First-principles data

* GeCl4 adsorbed on bare RuAl(110), coverage 1.00 per nm², reacted: split into GeCl (on Ru) and 3 × Cl (on Al and Ru), 3 Ge-Cl bonds opened: vdW-DF2 d_min(Ge_ads-Ru_surf) 2.39 Å
* GeH4 adsorbed on bare Ru(0001), coverage 0.99 per nm², reacted: split into GeH (on Ru) and 3 × H (on Ru), 3 Ge-H bonds opened: RPBE d_min(Ge_ads-Ru_surf) 2.46 Å